Sr3SnS4 (space group R3m); r2SCAN meta-GGA; mh* along the heaviest direction: 0.24 m₀; VB1–VB2 splitting at the VBM: 2.62 eV; minimum interband spacing to the next-higher band over near-edge electron states: 0.01 eV; minimum VB1–VB2 splitting over states near the VBM: 2.50 eV; largest effective mass of either carrier type along any direction: 0.50 m₀
PbAl2O4 (space group Ama2); r2SCAN meta-GGA; mh* along the heaviest direction: 11.96 m₀; VB1–VB2 splitting at the VBM: 0.20 eV; minimum interband spacing to the next-higher band over near-edge electron states: 1.06 eV; minimum VB1–VB2 splitting over states near the VBM: 0.07 eV
LiBiOBr2 (space group P4/nmm); r2SCAN meta-GGA; mh* along the heaviest direction: 7.05 m₀; VB1–VB2 splitting at the VBM: 0.12 eV; minimum interband spacing to the next-higher band over near-edge electron states: 0.57 eV; minimum VB1–VB2 splitting over states near the VBM: 0.00 eV; r2SCAN-calculated average conduction-band effective mass parallel to the layers: 0.26 m₀
Mg3P2 (space group P-3m1); r2SCAN meta-GGA; mh* along the heaviest direction: 1.63 m₀; VB1–VB2 splitting at the VBM: 0.52 eV; minimum interband spacing to the next-higher band over near-edge electron states: 3.02 eV; minimum VB1–VB2 splitting over states near the VBM: 0.42 eV; splitting between the spin-up and spin-down conduction band minima: 0.00 eV; depth of the highest opposite-spin valence state below the valence band maximum: 0.00 eV
Mn2SnS4 (space group Cmmm); r²SCAN+rVV10; mh* along the heaviest direction: 1.27 m₀; VB1–VB2 splitting at the VBM: 0.18 eV; minimum interband spacing to the next-higher band over near-edge electron states: 1.73 eV; minimum VB1–VB2 splitting over states near the VBM: 0.08 eV
Bi2OS2 (space group P4/nmm); r²SCAN+rVV10; mh* along the heaviest direction: 15.81 m₀; VB1–VB2 splitting at the VBM: 0.14 eV; minimum interband spacing to the next-higher band over near-edge electron states: 0.00 eV; minimum VB1–VB2 splitting over states near the VBM: 0.00 eV; mean in-plane effective mass of holes mh*: 0.14 m₀
CaTiN2 (space group Pmmn); a calculation of effective masses (r²SCAN on HSE06's structure, without spin-orbit coupling); mh* along the heaviest direction: 1.73 m₀; VB1–VB2 splitting at the VBM: 0.04 eV; minimum interband spacing to the next-higher band over near-edge electron states: 1.66 eV; minimum VB1–VB2 splitting over states near the VBM: 0.00 eV
TlAuCl4 (space group C2/c); r2SCAN meta-GGA; mh* along the heaviest direction: 3.60 m₀; VB1–VB2 splitting at the VBM: 0.42 eV; minimum interband spacing to the next-higher band over near-edge electron states: 0.00 eV; minimum VB1–VB2 splitting over states near the VBM: 0.00 eV; limited DOS mass of electrons calculated with r2SCAN: 2.52 m₀
Pb4OSe3 (space group P4/nmm); r²SCAN+rVV10; mh* along the heaviest direction: 6.87 m₀; VB1–VB2 splitting at the VBM: 0.13 eV; minimum interband spacing to the next-higher band over near-edge electron states: 0.00 eV; minimum VB1–VB2 splitting over states near the VBM: 0.00 eV
PbGe3Se4 (space group Pm); r2SCAN meta-GGA; mh* along the heaviest direction: 8.97 m₀; VB1–VB2 splitting at the VBM: 0.51 eV; minimum interband spacing to the next-higher band over near-edge electron states: 0.47 eV; minimum VB1–VB2 splitting over states near the VBM: 0.36 eV; r2SCAN-calculated average conduction-band effective mass parallel to the layers: 1.00 m₀
ZrSn2SeS5 (space group P3m1); r²SCAN+rVV10 (remark: or more); mh* along the heaviest direction: 50 m₀
NaBiF4 (space group I41/a); r2SCAN meta-GGA; mh* along the heaviest direction: 5.95 m₀; VB1–VB2 splitting at the VBM: 0.75 eV; minimum interband spacing to the next-higher band over near-edge electron states: 0.72 eV; minimum VB1–VB2 splitting over states near the VBM: 0.15 eV; mean effective mass m* of the heavier charge carrier: 4.46 m₀; mean effective mass ratio max(me*, mh*)/min(me*, mh*): 3.75